First-principles data

| crystal | symmetry | method | electron band mass [mₑ] |
|---|---|---|---|
| sodium copper sulfide NaCuS | P4/nmm | GGA-PBEsol | 0.11 |